{"compound": "Zn2Sn2As3Sb", "space_group": "C2, #5", "system": "-0.8% isotropic strain within the (001) plane", "method": "DFT-HSE06", "V/N [Å3/atom]": 26.7}
{"compound": "Zn5CdTe5Se", "space_group": "Cm, #8", "method": "DFT-PBEsol", "V/N [Å3/atom]": 27.9}
{"compound": "Au2SnSb", "space_group": "R-3m, #166", "method": "DFT-HSE06", "V/N [Å3/atom]": 23.1}
{"compound": "TiNb2Ru3", "space_group": "P4/mmm, #123", "method": "DFT-PBEsol", "V/N [Å3/atom]": 15.0}